Ag1 O8 Sc1 W2 [C2/c] by r2SCAN → calculated smallest same-k valence-to-conduction gap with SOC 2.33 eV
Bi2 Na3 P1 Sr3 [P-62m] by r2SCAN+rVV10 → calculated smallest same-k valence-to-conduction gap with SOC 0.84 eV
C14H10HgN6S2 [C2/c] by r2SCAN+rVV10 → calculated smallest same-k valence-to-conduction gap with SOC 2.26 eV
As2 Na1 O8 Ta1 [C2/m] by r2SCAN → calculated smallest same-k valence-to-conduction gap with SOC 2.81 eV
Cl4 Cs2 F2 Th1 [C2/m] by r2SCAN+rVV10 → calculated smallest same-k valence-to-conduction gap with SOC 5.66 eV
SrCa2SbN [P4/mmm] by r2SCAN → calculated smallest same-k valence-to-conduction gap with SOC 0.52 eV
Cl6 Sr1 Tl1 Y1 [P-31c] by r2SCAN+rVV10 → calculated smallest same-k valence-to-conduction gap with SOC 4.39 eV
Ag8 Cl6 Te1 [R-3] by r2SCAN → calculated smallest same-k valence-to-conduction gap with SOC 0.99 eV
O5 Ti1 U1 [C2/c] by r2SCAN → calculated smallest same-k valence-to-conduction gap with SOC 1.78 eV
C2H10N2S4W [P212121] by r2SCAN+rVV10 → calculated smallest same-k valence-to-conduction gap with SOC 2.48 eV
Cl2 Hg3 O2 [P21/c] by r2SCAN → calculated smallest same-k valence-to-conduction gap with SOC 0.52 eV
As1 Te1 Y1 [Pnma] by r2SCAN+rVV10 → calculated smallest same-k valence-to-conduction gap with SOC 0.34 eV
Li2TlAgCl6 [R3] by r2SCAN → calculated smallest same-k valence-to-conduction gap with SOC 1.35 eV
In2 K2 O6 Pb1 [C2/m] by r2SCAN → calculated smallest same-k valence-to-conduction gap with SOC 2.29 eV
Cs2Te2 [P-62m] by r2SCAN+rVV10 → calculated smallest same-k valence-to-conduction gap with SOC 1.02 eV
Cs1 Pb1 S2 Tl1 [C2/m] by r2SCAN+rVV10 → calculated smallest same-k valence-to-conduction gap with SOC 1.62 eV
Ce1 Na2 S6 Sb2 [C2/m] by r2SCAN+rVV10 → calculated smallest same-k valence-to-conduction gap with SOC 0.55 eV
Ca2 F8 Na1 Tl1 [Pmmm] by r2SCAN → calculated smallest same-k valence-to-conduction gap with SOC 2.98 eV
Au1 Ba1 Sc1 Se3 [P21/m] by r2SCAN+rVV10 → calculated smallest same-k valence-to-conduction gap with SOC 0.34 eV
In2SbP [I-42d] by r2SCAN+rVV10 → calculated smallest same-k valence-to-conduction gap with SOC 0.38 eV
TaNbO4 [I41md] by r2SCAN → calculated smallest same-k valence-to-conduction gap with SOC 0.59 eV
Cs1 P2 Pa1 [R-3m] by r2SCAN+rVV10 → calculated smallest same-k valence-to-conduction gap with SOC 1.39 eV
Ca1 O9 P2 Sb2 [Pnma] by r2SCAN → calculated smallest same-k valence-to-conduction gap with SOC 2.54 eV
Br1 I3 Li2 Zn1 [Pmn21] by r2SCAN+rVV10 → calculated smallest same-k valence-to-conduction gap with SOC 3.75 eV
Cs3Tl2Br9 [P-3m1] by r2SCAN+rVV10 → calculated smallest same-k valence-to-conduction gap with SOC 0.30 eV
C1 I2 Lu2 [R-3m] by r2SCAN+rVV10 → calculated smallest same-k valence-to-conduction gap with SOC 1.22 eV
GaTeF [Pm] by r2SCAN+rVV10 → calculated smallest same-k valence-to-conduction gap with SOC 2.23 eV
O8 P2 Pt1 Sr1 [C2/m] by r2SCAN → calculated smallest same-k valence-to-conduction gap with SOC 2.39 eV
Ac1 Li2 Rb1 Sb2 [P-3m1] by r2SCAN+rVV10 → calculated smallest same-k valence-to-conduction gap with SOC 1.29 eV
Cs2K2HgBi2 [R-3m] by r2SCAN+rVV10 → calculated smallest same-k valence-to-conduction gap with SOC 0.33 eV
Ba1 Ca1 Hg1 P2 [Cmc21] by r2SCAN+rVV10 → calculated smallest same-k valence-to-conduction gap with SOC 0.82 eV
Cl2 Hg2 Sn1 [R-3m] by r2SCAN+rVV10 → calculated smallest same-k valence-to-conduction gap with SOC 1.20 eV